With DFT (r2SCAN), we obtain for orthorhombic magnesium orthostannate (Cmmm) an enthalpy of formation of -2.4 eV atom⁻¹.

With DFT (r2SCAN), we obtain for cubic CaPd6AgN (F-43m) an enthalpy of formation of -0.2 eV atom⁻¹.